Q: What does r²SCAN give for cubic Ti4Cu11Zn (Pm-3m)?
A: The volume per atom is 12.7 Å³/atom.

Q: What does r2SCAN+rVV10 give for PbCl2-type zirconium diantimonide?
A: The density is 7.72 g cm⁻³, the cohesive energy per atom is 4.52 eV per atom and the density of states at the Fermi level is 0.183 per eV per atom.

Task: estimate the r2SCAN+rVV10 result for AgAsSe3 (P21/c).
Answer: formation energy -0.10 eV per atom

Q: What does PBEsol+DMFT at 600 K with a fixed double counting, paramagnetic give for L12-ordered NiPt3?
A: The paramagnetic DMFT band gap is 0.0 eV, the effective mass enhancement from dynamical mean-field theory is 1.65, the DMFT-calculated electronic heat capacity coefficient per f.u. is 28.2 mJ/(mol K²), the largest instantaneous local magnetic moment along one axis from DMFT is 1.08 Bohr magnetons and the largest screened local moment along one axis from paramagnetic DMFT is 0.46 Bohr magnetons.

Task: estimate the r2SCAN+rVV10 result for triclinic HfSnMoTe6 (P-1).
Answer: density 7.20 g cm⁻³, energy above the lowest-energy combination of other phases 64 meV/atom, cohesive energy per atom 3.90 eV per atom and density of states at the Fermi level 0.33 per eV per atom

Task: estimate the r2SCAN+rVV10 result for hexagonal dicalcium silicide (Ca2Si) (P-62m).
Answer: volume per atom 27.5 Å³/atom

Q: What does r2SCAN+rVV10 give for monoclinic SnNb2O5 (P21/c)?
A: The volume per atom is 13.8 Å³/atom.

Q: What does PBEsol give for Ti3Ni8Zn5 (Pm-3m)?
A: The density is 8.14 g cm⁻³, the energy above the lowest-energy combination of other phases is 23 meV/atom and the density of states at the Fermi level is 0.78 per eV per atom.

Q: What does r²SCAN give for orthorhombic TiMnGe2 (Pbam)?
A: The bulk modulus B_0 is 114 GPa.

Q: What does r2SCAN+rVV10 give for trigonal NaScTe2 (P-3m1)?
A: The reaction energy for loss of solid Te is 2.50 eV per Te atom and the weight loss as tellurium in the first decomposition step is 19.7 %.

Q: What does PBEsol+DMFT at 600 K give for monoclinic CuMgO2 (C2/m) (double counting: following, bands: pbesol, kelvin: 600)?
A: The smaller of the magnetic-ion shares of the valence and conduction band edge states in DMFT, taken as 0 when no gap exists or a wide band sets it is 40 %.

Task: estimate the r²SCAN result for tetragonal InTi3N3 (P4/nmm).
Answer: density 5.90 g cm⁻³, energy above the lowest-energy combination of other phases 103 meV/atom, cohesive energy per atom 5.96 eV per atom and density of states at the Fermi level 0.39 per eV per atom

Task: estimate the r²SCAN result for monoclinic trivanadium heptoxide (V3O7) (C2/c) (remark: the magnetic order is undecided).
Answer: magnetic moment 0.10 μB/atom

Q: What does r2SCAN+rVV10 give for hexagonal thallium(I) selenide (Tl2Se) (P63/mmc)?
A: The vacuum level difference across the freestanding monolayer is 0.00 eV.

Q: What does r2SCAN+rVV10 give for hexagonal V2MoS6 (P63/mmc)?
A: The formation energy is -1.02 eV per atom.

Task: estimate the HSE06 result for orthorhombic Mg2(BO3)(OH) (Pna21).
Answer: calculated bandgap energy 7.20 eV